Relaxed structures from a DFT study of Ag substituting for Cu at the Σ5 (310)[001] symmetric tilt grain boundary in fcc Cu; one Ag atom per 0.20 nm² of boundary, pulled along its normal at 0 K with the lateral lattice held, 40-site bicrystal 3.6 Å across at its narrowest with boundaries 12 Å apart

They can include metastable forms, forms that only their symmetry keeps from distorting, and reference structures, such as a clean host or a free molecule. Many lattices were held, and may come from another functional. Learned potentials proposed many of the starting structures, and made any amorphous part.

A periodic cell (2 Ag and 38 Cu atoms), relaxed in RPBE with the lattice held, which leaves a tensile stress of 9.4 GPa along z:
40
Lattice="3.6801 0 0 0 5.8187 0 0 0 26.1024" pbc="T T T"
Cu 0.912 0.946 -0.001
Ag 2.752 4.748 0.005
Cu 0.911 3.109 1.34
Cu 2.751 1.364 1.87
Cu 0.912 5.462 2.432
Cu 2.751 3.73 3.123
Cu 0.912 1.975 3.735
Cu 2.751 0.244 4.341
Cu 0.911 4.337 4.962
Cu 2.751 2.596 5.599
Cu 0.911 0.862 6.212
Cu 2.751 4.952 6.838
Cu 0.911 3.217 7.451
Cu 2.751 1.478 8.09
Cu 0.911 5.57 8.709
Cu 2.751 3.839 9.316
Cu 0.912 2.085 9.929
Cu 2.751 0.353 10.616
Cu 0.911 4.451 11.182
Cu 2.751 2.704 11.711
Ag 0.911 1.066 13.05
Cu 2.751 4.868 13.052
Cu 2.751 2.703 14.391
Cu 0.911 4.449 14.921
Cu 2.752 0.351 15.482
Cu 0.912 2.083 16.174
Cu 2.751 3.839 16.785
Cu 0.912 5.569 17.392
Cu 2.751 1.477 18.011
Cu 0.912 3.217 18.65
Cu 2.751 4.951 19.264
Cu 0.912 0.863 19.889
Cu 2.751 2.596 20.502
Cu 0.911 4.337 21.14
Cu 2.752 0.245 21.761
Cu 0.911 1.976 22.368
Cu 2.751 3.73 22.979
Cu 0.912 5.463 23.669
Cu 2.752 1.365 24.232
Cu 0.911 3.112 24.763

A periodic cell (2 Ag and 38 Cu atoms), relaxed in RPBE with the lattice held, which leaves a tensile stress of 11.5 GPa along z:
40
Lattice="3.6801 0 0 0 5.8187 0 0 0 26.8208" pbc="T T T"
Ag 2.75 4.755 0.005
Cu 0.909 3.117 1.395
Cu 2.749 1.364 1.944
Cu 0.909 5.465 2.53
Cu 2.749 3.728 3.23
Cu 0.909 1.978 3.842
Cu 2.749 0.247 4.469
Cu 0.909 4.338 5.107
Cu 2.748 2.597 5.756
Cu 0.909 0.864 6.381
Cu 2.749 4.954 7.025
Cu 0.909 3.221 7.649
Cu 2.749 1.48 8.3
Cu 0.909 5.571 8.937
Cu 2.748 3.839 9.564
Cu 0.908 2.089 10.176
Cu 2.749 0.352 10.876
Cu 0.908 4.454 11.462
Cu 2.749 2.701 12.011
Ag 0.909 1.065 13.405
Cu 2.749 4.843 13.409
Cu 2.749 2.699 14.804
Cu 0.909 4.453 15.355
Cu 2.749 0.351 15.939
Cu 0.909 2.089 16.64
Cu 2.748 3.839 17.251
Cu 0.909 5.571 17.879
Cu 2.749 1.481 18.516
Cu 0.908 3.221 19.166
Cu 2.749 4.955 19.791
Cu 0.909 0.866 20.435
Cu 2.749 2.6 21.06
Cu 0.909 4.34 21.708
Cu 2.749 0.25 22.347
Cu 0.908 1.982 22.974
Cu 2.749 3.731 23.586
Cu 0.909 5.469 24.285
Cu 2.749 1.368 24.871
Cu 0.909 3.122 25.422
Cu 0.909 0.977 26.816

A periodic cell (2 Ag and 38 Cu atoms), relaxed in RPBE with the lattice held, which leaves a tensile stress of 13.1 GPa along z:
40
Lattice="3.6801 0 0 0 5.8187 0 0 0 27.5393" pbc="T T T"
Ag 2.747 4.775 0.015
Cu 0.908 3.137 1.478
Cu 2.748 1.372 2.028
Cu 0.908 5.474 2.661
Cu 2.748 3.732 3.353
Cu 0.908 1.987 3.962
Cu 2.748 0.255 4.607
Cu 0.908 4.341 5.26
Cu 2.748 2.601 5.915
Cu 0.908 0.866 6.552
Cu 2.748 4.953 7.211
Cu 0.908 3.218 7.846
Cu 2.748 1.478 8.504
Cu 0.908 5.564 9.157
Cu 2.748 3.834 9.799
Cu 0.908 2.088 10.408
Cu 2.748 0.344 11.105
Cu 0.908 4.446 11.734
Cu 2.748 2.684 12.283
Ag 0.908 1.042 13.732
Cu 2.748 4.785 13.774
Cu 2.747 2.663 15.24
Cu 0.907 4.431 15.799
Cu 2.747 0.331 16.432
Cu 0.907 2.076 17.122
Cu 2.747 3.821 17.73
Cu 0.907 5.555 18.377
Cu 2.747 1.471 19.028
Cu 0.907 3.213 19.686
Cu 2.748 4.949 20.323
Cu 0.908 0.863 20.981
Cu 2.747 2.6 21.617
Cu 0.907 4.342 22.274
Cu 2.747 0.257 22.926
Cu 0.907 1.991 23.571
Cu 2.748 3.738 24.181
Cu 0.907 5.483 24.874
Cu 2.747 1.381 25.503
Cu 0.907 3.148 26.06
Cu 0.907 1.031 27.528

A periodic cell (2 Ag and 38 Cu atoms), relaxed in RPBE with the lattice held, which leaves a tensile stress of 12.9 GPa along z:
40
Lattice="3.6801 0 0 0 5.8187 0 0 0 27.8985" pbc="T T T"
Cu 0.903 1.027 0.204
Cu 0.902 3.3 1.536
Cu 2.743 1.535 2.164
Cu 0.903 5.63 2.818
Cu 2.743 3.891 3.464
Cu 0.903 2.155 4.067
Cu 2.743 0.418 4.73
Cu 0.903 4.5 5.371
Cu 2.743 2.76 6.025
Cu 0.903 1.028 6.664
Cu 2.743 5.114 7.318
Cu 0.903 3.378 7.952
Cu 2.744 1.64 8.61
Cu 0.904 5.726 9.26
Cu 2.744 3.993 9.9
Cu 0.904 2.251 10.525
Cu 2.743 0.505 11.191
Cu 0.903 4.595 11.84
Cu 2.744 2.861 12.387
Ag 0.903 1.075 13.565
Cu 2.745 4.791 14.153
Cu 2.744 2.508 15.467
Cu 0.904 4.273 16.103
Cu 2.745 0.179 16.754
Cu 0.904 1.918 17.4
Cu 2.744 3.654 18.003
Cu 0.904 5.392 18.667
Cu 2.744 1.31 19.309
Cu 0.904 3.049 19.962
Cu 2.744 4.781 20.602
Cu 0.904 0.695 21.256
Cu 2.744 2.43 21.889
Cu 0.903 4.168 22.546
Cu 2.743 0.082 23.197
Cu 0.903 1.814 23.837
Cu 2.743 3.557 24.463
Cu 0.903 5.302 25.128
Cu 2.743 1.212 25.779
Cu 0.903 2.947 26.322
Ag 2.742 4.733 27.505

A periodic cell (2 Ag and 38 Cu atoms), relaxed in RPBE with the lattice held, which leaves a tensile stress of 13.3 GPa along z:
40
Lattice="3.6801 0 0 0 5.8187 0 0 0 27.7189" pbc="T T T"
Ag 2.75 4.784 0.042
Cu 0.909 3.138 1.508
Cu 2.75 1.37 2.048
Cu 0.911 5.475 2.696
Cu 2.75 3.73 3.386
Cu 0.91 1.985 3.995
Cu 2.751 0.255 4.643
Cu 0.911 4.34 5.297
Cu 2.751 2.599 5.957
Cu 0.911 0.865 6.595
Cu 2.751 4.952 7.254
Cu 0.911 3.218 7.892
Cu 2.75 1.477 8.553
Cu 0.911 5.562 9.206
Cu 2.751 3.83 9.854
Cu 0.911 2.086 10.464
Cu 2.751 0.341 11.156
Cu 0.91 4.446 11.799
Cu 2.75 2.68 12.342
Ag 0.909 1.037 13.805
Cu 2.749 4.769 13.859
Cu 2.749 2.658 15.349
Cu 0.909 4.431 15.903
Cu 2.748 0.329 16.556
Cu 0.908 2.076 17.238
Cu 2.748 3.821 17.845
Cu 0.908 5.555 18.499
Cu 2.748 1.473 19.151
Cu 0.908 3.215 19.811
Cu 2.749 4.951 20.448
Cu 0.908 0.867 21.109
Cu 2.749 2.604 21.748
Cu 0.908 4.346 22.407
Cu 2.748 0.264 23.061
Cu 0.908 1.999 23.712
Cu 2.748 3.743 24.32
Cu 0.908 5.49 25.001
Cu 2.748 1.389 25.656
Cu 0.908 3.163 26.21
Cu 0.909 1.054 27.702
